First-principles data

Compound	Space group	Case	Functional	Cell volume per atom [Å³ per atom]
ordered Sn$_{1.5}$Ge$_{0.5}$C	P3m1	-	LDA	18.7
LaInNi2O6	R3	-	PET-OMat-S (machine-learned potential)	11.5
PtNi3	C2/m	+1% uniaxial strain along [010]	PBE	12.3
ordered Sn$_{0.1}$Si$_{0.4}$Ge$_{0.5}$	Cm	+3% uniaxial strain parallel to [001]	LDA	22.2